DFT results

compound & case & functional & remark & result \\
\hline
amorphous In-Zn oxide (In:Zn = 5:1) & O atom (bonded to 4 In; 3.91 Å from the defect) at interstitial H (charge -1; as a hydroxyl; nearest metals Zn at 2.5 Å, Zn at 2.6 Å, In at 2.7 Å, In at 2.7 Å and In at 2.8 Å) & DFT (r2SCAN) & not checked against measurements; a learned potential made the glass; it may ionize in a larger cell; metals trap two of the electrons, and in HSE06 such forms are almost never as stable as charge +1; without the cell's charged background, about 0.2 eV higher per unit of positive charge; with the core hole its sign may differ & initial-state oxygen 1s core-electron binding energy minus its mean value in the film without defects 0.17 eV; initial-state oxygen 1s core-electron binding energy minus that of the same atom without the defect 0.05 eV \\
fluorinated (-111) face of monoclinic-phase HfO2 carrying 18.3 fluorine atoms per square nanometer & Al atom (bonded to 2 C, and to F of the surface) of intact adsorbed AlMe3, 0.76 nm⁻² coverage & r2SCAN on r2SCAN+rVV10 geometries & the surface is metastable, as it has a lower form; partly dissociated, with a bond stretched by over 18%; at best metastable, as a reacted form is lower; a bond of the surface opens & initial-state Bader charge of Al (no core hole) 2.31 e; Bader charge on Al in the core-hole state, including the charge of the hole 2.36 e; Bader electrons gained by the adsorbate upon core-hole creation (overestimates the charge transfer) 0.19 \\
bare TiN (100) substrate & surface Ti atom (bonded to 5 N, and to I of the adsorbate; level with the adsorbate-free surface's top heavy atom) beside reacted HI (split into I (on Ti) and H (on Ti)), 0.86 nm⁻² coverage & RPBE ΔSCF on r2SCAN+rVV10 geometries & its lab check passed, but had no case like this; other products may be lower & titanium 2p3/2 core-electron binding energy shift (ΔCEBE) from the same level in the substrate 0.28 eV \\
Re_5 on single-layer MoTe2 & unreacted with the surface & r2SCAN+rVV10 & this method missed its lab check; rests on an intact structure that is metastable against reacting with the surface; the program warned about an electronic state; the flat form isn't level & total energy difference, heaped or upright configuration minus flat-lying configuration -1.83 eV \\
nitrogen dangling bond with three Ga neighbours plus an added F atom, near the interface of an Al2O3 on Al0.25Ga0.75N(0001) stack & N-face Al0.25Ga0.75N(000-1)/Al2O3, interface no. 2, 1.2 Å on the Al0.25Ga0.75N side & DFT (r2SCAN) & one site in one model; the site was built around H, so may be tight; a lower structure may be missing; the passivant doesn't stay bonded at the defect; the defect moves or rebonds away from this site; its depth differs with its charge; not checked against measurements & binding energy (positive if bound) relative to interstitial F 5.1 Å into the Al0.25Ga0.75N, Fermi level at mid-gap of Al0.25Ga0.75N 2.16 eV; binding energy (bound if positive) versus interstitial F at a depth of 5.1 Å in Al0.25Ga0.75N, Fermi energy at the CBM of Al0.25Ga0.75N 2.16 eV \\
Zr2Al2O7 in the amorphous state & reaction Zr-O + H2 → Zr-H + H-O of one molecule with one Zr-O bond, single site chosen for a low-energy product: bond length 2 Å, Zr under attack bound to 6 O, departing O bound to 3 Zr with angles of 103° and 126° to that bond & PBE0-D3(BJ) on r2SCAN+rVV10 geometries & the same calculation in r2SCAN+rVV10 missed its lab check on reaction energies; a learned potential made the glass; other bonds change too; the search is unsure in glasses with a metal; the attacked bond doesn't fully break & overall reaction energy from the free gas molecule and guest-free glass to the product (negative if downhill) 0.40 eV \\
reduced-density amorphous InGaZnO4 (ρ = 5.24 g cm⁻³) & Ga atom (with a share of the trapped electrons; neighbours O at 1.85, 1.93 and 1.98 Å; nearest metal Ga at 2.55 Å; 1.46 Å from the defect) at an O vacancy (charge 0; the missing O was bonded to 2 Ga and 1 Zn; nearest metals Ga at 1.3 Å, Ga at 1.5 Å, Zn at 3.1 Å, Ga at 3.9 Å and In at 3.9 Å) & HSE06 on r2SCAN geometries & such values missed their lab check; a learned potential made the glass & C_Q(⁷¹Ga) -27.9 MHz; asymmetry parameter η of the electric field gradient tensor 0.65 \\
interstitial O near the interface of amorphous Al2O3 on amorphous InGaZnO4 & 0.5 Å into the amorphous InGaZnO4 from interface 2, bonded to 1 O + 1 Zn at charge +2, bonded to 1 Al + 2 In + 1 Zn at charge -2 & HISS & one site in one model; a metastable level in HSE06; the same calculation in HSE06 missed its lab check & (+1/0) charge transition level above the VBM of amorphous InGaZnO4 2.18 eV \\
ZnSe (zinc selenide) & H atom occupying a Se lattice site, charge state +1, off-center H, free-carrier scattering neglected, defect concentration 1×10²⁰ cm⁻³ & HSE06 (partly with r2SCAN force constants) + T-matrix and Boltzmann transport & the same calculation in r2SCAN missed its lab check on dopants that give free carriers; the defect's scattering is probably a little low & lattice thermal conductivity (LTC) at T = 200 K 12.6 W/(m K); lattice thermal conductivity (LTC) at T = 400 K 7.58 W/(m K); lattice thermal conductivity (LTC) at T = 600 K 5.35 W/(m K) \\
isolated slab of 6 cation layers cleaved from bulk rutile TiO2 (P42/mnm) along the (110) plane & bare 2×1 supercell of 38 Å² with 2 Sc substituting for Ti and 1 O vacancy, dopants in cation layer 2 from the surface & LDA on r2SCAN+rVV10 geometries & not checked against measurements & solution energy (taking up bixbyite Sc2O3 and giving off rutile TiO2) 0.862 eV per Sc; doping-induced shift of the dopant-side vacuum level relative to the far-side vacuum level -0.38 eV \\
Ge (germanium) & As at a substitutional site neighboring S at a substitutional site, at the measured lattice, charge +1, C3v symmetry, atom: the defect's S, with 3 Ge as neighbours & DFT (r2SCAN) & - & maximum eigenvalue of the atom's 3×3 on-site Hessian block (all other atoms frozen) 9.37 eV/Å²; middle eigenvalue of the on-site force-constant matrix with all other atoms held fixed 9.37 eV/Å²; self-force constant along the softest principal axis with the rest of the lattice frozen 1.72 eV/Å² \\
clean Ru(10-10) + 17.4 O/nm² & recoil ejection of O from the surface, momentum imparted along the outward normal to the topmost atom, O, held to the surface by 2 O-Ru bonds, 0.92 nm² surface cell at 0 K & DFT (r2SCAN) & this method missed its lab check on differences between elements' cohesive energies & vertical dissociation energy for removing a neutral oxygen atom at fixed geometry 5.95 eV \\
the reaction HI* → H* + I* on Si-terminated MnP-type RhSi(011) (axes b < a < c) precovered with 8.8 I per nm² & 1.58 nm² cell & RPBE//rev-vdW-DF2 & the barrier may be too high, as the path starts above the reactants' lowest state; the barrier may be too low, as DFT didn't follow the whole path & apparent activation energy relative to the gas-phase reactant 1.56 eV \\
the reaction HCOOH* → COOH* + H* on Ir(111) precovered with 1.9 acac per nm² & 1.61 nm² cell, acac: acetylacetonate & rev-vdW-DF2 & this method missed its lab check on clean surfaces' barriers; any barrier to entering the layer is left out & apparent activation energy relative to the gas-phase reactant -0.29 eV \\
interstitial H near the interface of HfO2 on Ge(001) & 0.2 Å into the Ge from interface 1, the upper (001) face of Ge against HfO2, bonded to 1 O at charge +1, bonded to 1 O at charge -1 & TASK & one site in one model; shallow levels aren't counted; includes a wider rearrangement of the stack & stable defect charge state q from VBM to CBM of Ge 1 e \\
clean Si(001)-2×1, strained by +1.5% in its plane & neutral Bi atom on Si's site, 2.44 nm² cell & rev-vdW-DF2//r2SCAN+rVV10 & r2SCAN+rVV10 missed its lab check; the reference's carrier lies at the surface, so it depends on that one's depth & energy change on moving the atom from the ninth layer to the top layer -2.01 eV; segregation energy from the ninth to the second atomic layer, negative if favourable -0.65 eV; segregation energy from the ninth to the third atomic layer (between the dimer rows), negative if favourable -0.49 eV; segregation energy to the 3rd atomic layer from the 9th, under a dimer row (negative = energetically favored) -0.18 eV; fourth-layer segregation energy between the dimer rows, referenced to the ninth layer, negative if favourable -0.40 eV; ΔE(9→4) under a dimer row, negative when favorable -0.26 eV \\